[PBE+U] BaCr4O9 (P-6c2, hexagonal): largest spin moment on one atom = 2.960 μB
[HSE06@PBE] indium oxide (In2O3) (R-3, rhombohedral), applied [0001]–[11-20] shear of +3.6%: calculated smallest direct gap = 2.644 eV; vs measured: unstrained In2O3 (cubic, Ia-3): band gap 2.8 eV (direct)